First-principles data

Cu1 Hf1 Pt1 Zn1 [F-43m, no. 216] (on the lattice of TaPtCuZn) was studied in LDA, where its N(E) within ~0.2 eV of EF equals 0.543 states/eV per atom and its average Fermi velocity equals 4.821 10⁵ m/s.
Ru3 W1 [P63/mmc, no. 194] (on the lattice of TaRu3) was studied in PBEsol, where its frequency of the lowest Γ-point optical mode (negative values denote imaginary frequencies) equals 93.27 cm-1.